| compound | symmetry | case | theory | remark | surface energy [J/m²] |
|---|---|---|---|---|---|
| (2 1 0) ScMo2N4 surface | Pnnm, no. 58 | - | r²SCAN | - | 1.76 |
| (2 1 1) Ag3VTe4 surface | P-43m, no. 215 | - | r²SCAN | may be polar | 0.38 |
| (10-11) Ga15PbSnSb15 surface | R3m, no. 160 | - | r²SCAN+rVV10 | - | 0.67 |
| (10-17) ordered GaSe0.5S0.5 surface | R3m, no. 160 | - | r²SCAN+rVV10 | may be polar | 0.68 |
| (1 2 0) Ti5CuAl4 surface | P4/m, no. 83 | - | r²SCAN | - | 1.86 |
| (1 0 2) Ti2RuBe surface | P4/mmm, no. 123 | - | r²SCAN | - | 2.51 |
| (0 2 1) TiNb3Re2B4 surface | Cmcm, no. 63 | - | r²SCAN | - | 3.54 |
| (2 0 1) AgSnF5 surface | C2/c, no. 15 | - | r²SCAN | perhaps lowered by a distortion | 0.32 |
| Ir6Pt2B8I | C2/m | (001) surface | r²SCAN | - | 0.02 |
| (0 0 1) Sr2Sc7Hf2In3C3O2 surface | P4mm, no. 99 | - | r²SCAN | - | 0.38 |
| (0 1 1) Sr3Mg3Al8 surface | Immm, no. 71 | - | r²SCAN | - | 0.89 |
| (1 2 1) orthorhombic YFeO3 surface | - | - | r²SCAN+U | - | 1.34 |
| (1 1 1) Ni12Si surface | Im-3, no. 204 | - | r²SCAN | - | 2.18 |
| (1 0 0) TaW2Co2NiB3 surface | P21/c, no. 14 | no spin | LDA | - | 3.63 |
| (0 0 1) Cs4Pr6OsI13 surface | C2/m, no. 12 | - | r²SCAN+rVV10 | - | 0.19 |
| (3-1-21) Ni3CoTe8 surface | R-3, no. 148 | - | r²SCAN | - | 0.38 |
| (0 1 1) Zn2P2S6 surface | P-1, no. 2 | - | r²SCAN | - | 0.13 |
| (3 1 0) TiO(NO3)2 surface | Cmc21, no. 36 | - | r²SCAN+U+rVV10 | - | 0.18 |
| (0 0 1) Cd14TiTe16 surface | P-42m, no. 111 | - | r²SCAN | - | 0.28 |
| Nb6CoGa3 | Amm2 | (131) surface | r²SCAN | - | 2.19 |
| (01-11) MgZrAs2 surface | P-3m1, no. 164 | - | r²SCAN | - | 0.92 |
| Ir2HfIn | I4/mmm | (213) surface | r²SCAN | - | 2.06 |
| Ca6Sn13Te20 | P4/mmm | (101) surface | r²SCAN+rVV10 | perhaps lowered by a distortion | 0.37 |
| (1 1 0) Be2GaPN4 surface | Pc, no. 7 | - | r²SCAN | may be polar | 1.76 |
| (10-13) W2As3TeSe3 surface | P312, no. 149 | - | r²SCAN+rVV10 | may be polar | 0.60 |
| (0 0 1) ScHf5Pd16Si7 surface | Pmm2, no. 25 | - | r²SCAN | - | 1.67 |
| (2 2 1) HfRe surface | Pm-3m, no. 221 | - | r²SCAN | - | 2.91 |
| Ag15HgCd8Ge7BSe32 | P1 | (01-1) surface | r²SCAN | - | 0.26 |
| (10-10) Mo5Ga surface | P-3m1, no. 164 | - | r²SCAN | - | 2.73 |
| rhombohedral KNbO3 | R3m | (10-10) surface | r²SCAN+rVV10 | - | 1.12 |
| (1 1 0) Y2Ni4Ga3 surface | Cmce, no. 64 | no spin | r²SCAN | - | 1.44 |
| Ca2LaMoO5N | P21 | (010) surface | r²SCAN | - | 0.96 |